Compound & Space group & Method & Griffith critical stress intensity factor from the random-phase approximation [MPa √m] \\
\hline
Be1 N4 Si2 Zn1 & I-4 & derived from r²SCAN, and from the RPA on the lowest face (on RPBE's orbitals, with r²SCAN's relaxation) & 1.366 \\
antifluorite diberyllium carbide & - & derived from r²SCAN, and from the RPA on the lowest face (on RPBE's orbitals, with r²SCAN's relaxation) & 1.30 \\
delafossite copper indium oxide & - & derived from r²SCAN, and from the RPA on the lowest face (on RPBE's orbitals, with r²SCAN's relaxation) & 0.437 \\
hafnium nickel stannide half-Heusler & - & derived from r²SCAN, and from the RPA on the lowest face (on RPBE's orbitals, with r²SCAN's relaxation) & 0.965 \\
antifluorite rubidium(I) oxide & - & derived from r²SCAN, and from the RPA on the lowest face (on RPBE's orbitals, with r²SCAN's relaxation) & 0.118 \\